Simulation summary

Calculations on Al2Zr5HfN2 [#38] with PET-OMAD-S (machine-learned potential) yield a bulk modulus of 126 GPa.
With PBEsol, we obtain for ZrSr6O8 [#225] a longitudinal speed of sound in a polycrystal of 5.961 km/s, a transverse speed of sound in a polycrystal of 3.487 km/s and an elastic Debye temperature of 446.5 K.